{"formula": "BaSi2B2O8", "sg": "P-3, No. 147", "xc": "DFT-r2SCAN", "computed bandgap energy [eV]": 5.9}
{"formula": "NdMg3", "sg": "P6_3/mmc, No. 194", "xc": "DFT-PBE", "remark": "4f levels left out", "computed bandgap energy [eV]": 0.0}
{"formula": "Lu3CN", "sg": "P3m1, No. 156", "xc": "DFT-HSE06", "computed bandgap energy [eV]": 0.0}
{"formula": "CaCrSb", "sg": "P4/nmm, No. 129", "xc": "r²SCAN+rVV10", "computed bandgap energy [eV]": 0.2}